HfZrO4 (Pc), F on O's site next to F on O's site, polar orthorhombic phase, Hf and Zr in alternate (001) planes, charge -1, spin 1/2, on the O site with 1 Hf and 2 Zr at a mean 2.11 Å and the O site with 1 Hf and 2 Zr at a mean 2.11 Å, about C1 symmetry, nucleus: Hf with 7 O at 2.04 to 2.26 Å, 5.79 Å from the atom with the most spin by r2SCAN on HSE06 geometries (remark: hardly checked against measurements for such a metal; this charge is never the stable one; the isotropic part lacks core polarization) => isotropic hyperfine coupling constant of ¹⁷⁷Hf 18.5 MHz, ¹⁷⁷Hf anisotropic hyperfine parameter b (A∥ = a + 2b) 0.48 MHz
amorphous In-Ga-Zn oxide (In:Ga:Zn = 1:4:1), In atom (bonded to 5 O; 3.60 Å from the defect) at interstitial H (charge -1; as H on metal; nearest metals Ga at 1.8 Å, In at 1.9 Å, Ga at 2.2 Å, Ga at 3.2 Å and Ga at 3.3 Å) by HSE06 on r2SCAN geometries (remark: such values missed their lab check, which had only other elements; a learned potential made the glass; usually not the lowest form at this charge; includes a lasting rearrangement of the glass) => nuclear quadrupole interaction constant C_Q(¹¹⁵In) -233 MHz
β-phase Si3N4(0001) with surface group densities of 6.0 nm⁻² (NH2) and 6.0 nm⁻² (NH), reaction N-H* + Mn(EtCp)2 → N-Mn(EtCp)* + EtCpH (first ligand exchange), A = 1.50 nm² per surface cell by HSE06-D3(BJ)//r2SCAN+rVV10 (remark: r2SCAN+rVV10 missed its lab check on barriers; a higher saddle may lie on the way; a spin crossing wasn't calculated) => forward reaction barrier from the adsorbed state 0.85 eV, reverse activation barrier measured from the adsorbed final state 0.34 eV
pristine Pd(111), surface Pd atom (bonded to 9 Pd, and to Cl of the adsorbate; 0.1 Å above the adsorbate-free surface's top heavy atom; one of 6 alike) beside the adsorbed product of the step WCl5 → WCl4* + Cl*, at a coverage of 0.95/nm² by r2SCAN ΔSCF on r2SCAN+rVV10 geometries (remark: its lab check passed, but had no case like this; the product may have lower forms) => binding energy of the Pd 3d5/2 photoemission line (zero at the Fermi level, calibrated using one measured line) 334.94 eV, XPS chemical shift of Pd 3d5/2 from the substrate component -0.14 eV, initial-state part of BE(Pd 3d5/2) − BE(substrate Pd 3d5/2) -0.29 eV, final-state contribution to the Pd 3d5/2 core-level shift relative to the substrate peak 0.15 eV
Ta(CH3O)2(NH2)3 + NH3 → Ta(CH3O)(NH2)4 + CH3OH (gas-phase protonolysis) by transition-state theory with Eckart tunneling on PBE0-D3(BJ)//ωB97X-D3(BJ) (remark: the same calculation in ωB97M-V missed its lab check on rates) => log₁₀ of the second-order rate constant (cm³ molecule⁻¹ s⁻¹) in the infinite-pressure limit at 100 °C -20.9, log₁₀ of the second-order rate constant (cm³ molecule⁻¹ s⁻¹) in the infinite-pressure limit at 200 °C -19.5, log₁₀ of the second-order rate constant (cm³ molecule⁻¹ s⁻¹) in the infinite-pressure limit at 300 °C -18.5, log₁₀ of the second-order rate constant (cm³ molecule⁻¹ s⁻¹) in the infinite-pressure limit at 400 °C -17.8
an O vacancy with added H near the interface of amorphous HfO2 on amorphous In2O3, 0.0 Å into the amorphous HfO2 from interface 1 by HISS (remark: one site in one model; the defect moves or rebonds away from this site; a lower structure may be missing; the passivant doesn't stay bonded at the defect; its depth differs with its charge; not checked against measurements) => passivation energy with respect to molecular H2 for E_F at midgap of amorphous In2O3 (exothermic < 0) -1.98 eV
Mg-doped wurtzite BeO with Mg on 25% of cation sites, fully relaxed, single Be36Mg12O48 SQS by HSE06 on r2SCAN+rVV10 geometries (remark: this method missed its lab check) => calculated bandgap energy (counting any defect levels) 7.56 eV
bare p(2×2) buckled-dimer (100) surface of silicon modified by adding 5.1 fluorine atoms per square nanometer, recoil ejection of SiF from the surface, single 8.243 eV recoil event, entire SiF fragment knocked perpendicularly away from the surface, initially held by 3 Si–Si bonds with its Si atom 1.51 Å lower than the highest atom, lateral cell area 1.18 nm², 0 K by r2SCAN molecular dynamics => magnetic moment summed over the atomic spheres of the SiF at 109.4 fs 0.17 μ_B, magnetic moment summed over the atomic spheres of the SiF at 135.55 fs 0.19 μ_B
second transition state in the aqueous oxidation of the Si-H bond of SiH2(NH2)-H (a cluster model of hydrogen-rich nitride or polysilazane) by H2O2, 3 further explicit waters, etchant at 1 mol/L, multistep oxidation; at this point: H-O forms, Si-H breaks and O-O breaks by B3LYP-D4/C-PCM => silicon–hydrogen separation along the bond to the leaving group 1.605 Å, abs(ν_imag) 701 1/cm
monoclinic gallium oxide, Ga-site Al neighboring an O vacancy, 6 O around the Ga site (mean 2.00 Å) and 4 Ga around the O site (mean 2.01 Å), M = 0 μ_B for charge +2, 1 μ_B for charge +1, charge +1 in its metastable form by HISS (remark: one charge is never the lowest (negative U); it has rearranged away from the named sites; the pair isn't bound at some charges; this method missed its lab check) => (+1/+2) double donor level above the valence band 4.74 eV, (+1/+2) double donor level below the conduction band 0.66 eV
diamond-cubic Ge (Fd-3m), W on Ge's site, at the measured lattice, charge -1, spin 1/2, about D2d symmetry, nucleus: Ge with 4 Ge at 2.45 Å, 6.17 Å from the atom with the most spin, mean of 4 alike by HSE => atomic spin population (Voronoi partitioning) 0.004 electrons, atomic p spin population ρ_p (PAW sphere) 0.002 electrons
O vacancy in amorphous In2O3 (in cells of 150 atoms), site average by r²SCAN (remark: a learned potential made the glass; not checked against measurements; the RPA puts such levels lower in energy; only 11 of 24 sites gave a value; leaves out sites that trap nothing, so probably too deep for the whole film; some of its traps are shallow in r2SCAN, and may ionise in a larger cell) => E_c − E_t(+2/0), both charges kept at one site -0.90 eV